DFT results

compound & symmetry & system & functional & remark & result \\
\hline
IrCoNi2Al4 & I4mm & neutral Al-on-Ir antisite, 32-atom cell, from the pure elements & r²SCAN & - & formation energy 2.32 eV \\
V4AgS8 & I-4m2 & - & MACE-MPA-0 (machine-learned potential) & - & formation energy -0.76 eV/atom \\
Fe1 O8 Rb1 S2 & P-3, #147 & neutral S vacancy defect (Vac(S)), 36-atom simulation cell & DD-PBE0 & not the ground state & theoretical widest gap near the Fermi level 3.876 eV; theoretical gap between filled and empty levels 3.876 eV; net spin moment of the cell 15 μB; largest spin moment on one atom 4.250 μB \\
fluorite NpO2(110) surface & - & 3.8 Å thick film & HSE06 & - & electron affinity 2.36 eV \\
Li4MgCdCo2N4 & Pm & - & HSE06 & not the ground state & volume 10.4 Å³/atom \\
P2 Ti1 W1 & P-3m1, #164 & substitutional Zr on the W site (Zr(W)), on 1 of 9 sublattice sites & HISS & - & density of states within about 0.4 eV of the Fermi level 0.338 states/eV per atom \\
AgAlS2 & Pna21 & (100) surface, 6.6 Å film & LDA & doubtful: it includes the strain energy of another functional's geometry & surface energy 0.32 J/m2 \\
NiAs-type SnCu & P63/mmc & Si substituting for Sn, 1 in 16 & LDA & doubtful: it includes the strain energy of another functional's geometry & substitution energy 0.53 eV \\
Fe3 Ni5 Pt2(110) surface & P4/mmm, #123 & 3.7 Å thick film & r²SCAN & - & work function 4.89 eV \\
ZrTiN2 & I41/amd & neutral Zr-on-Ti antisite, 32-atom cell, from the pure elements & r²SCAN & - & formation energy -0.05 eV \\
α-SrUO4(11-20) surface & - & 3.9 Å thick film & GGA-PBEsol & - & ionization potential 4.96 eV \\
In2 Ir1 La1(010) surface & Cmcm, #63 & 5.1 Å thick film & PET-OMat-S (machine-learned potential) & - & surface energy 0.74 J/m2 \\
Cd1 In1 P1 S1(11-20) surface & R3m, #160 & 8.3 Å thick film & PET-OMat-S+D3(BJ) (machine-learned potential) & - & surface energy 0.66 J/m2 \\
S2 Se4 Sn2 Ti1 & P-3m1, #164 & - & HISS & - & theoretical widest gap near the Fermi level 0.895 eV; theoretical gap between filled and empty levels 0.895 eV \\
Sr2PbO4-type Cd2SnO4 & - & substitutional Zr on the Sn site (Zr(Sn)), on 1 of 4 sublattice sites & HSE06 & - & theoretical widest gap near the Fermi level 2.367 eV; theoretical gap between filled and empty levels 2.367 eV \\
Ca1 Te3 Y2 & - & (010)-oriented slab, ~9 Å thick, outermost Ca replaced by Mg & GGA-PBEsol & - & work function 3.04 eV \\
Cd1 S1 Se2 Zn2(100) surface & I-4m2, #119 & 6.0 Å thick film & LDA & doubtful: it includes the strain energy of another functional's geometry & surface energy 0.62 J/m2 \\
BaMgSeSO8 & R3 & - & r²SCAN & - & density 4.201 g/cm³; mean distance to the nearest neighbour 1.717 Å; lattice constant a 4.968 Å; lattice constant c 22.23 Å; mean distance from S to its 4 nearest neighbours 1.478 Å; mean distance from Se to its 4 nearest neighbours 1.651 Å \\
La6SnBi & P4/mmm & neutral Bi-on-La antisite (next to 2 Bi, 8 La and 2 Sn), 32-atom cell & r²SCAN-L & - & density of states within about 0.4 eV of the Fermi level 1.205 states/eV per atom \\
L12 NbRu3(311) surface & - & 3.5 Å thick film & r²SCAN & - & density of states within about 0.2 eV of the Fermi level 1.440 states/eV per atom \\
Mo1 Si6 Ta1 W1 & I4mm, #107 & - & GGA-PBEsol & - & formation energy -0.52 eV/atom \\
Co1 Fe1 Zr4 & I422, #97 & neutral antisite Co on the Fe sublattice (Co(Fe)), 24-atom simulation cell & r²SCAN+rVV10 & - & density of states within about 0.4 eV of the Fermi level 0.946 states/eV per atom \\
TaW3N4 & P-6m2 & (11-20) surface, 7.2 Å film & r²SCAN & - & surface energy 2.11 J/m2 \\
Zr2PtGa2 & P4/mbm & neutral H interstitial, 30-atom cell, from the pure elements & GGA-PBEsol & - & formation energy -0.55 eV \\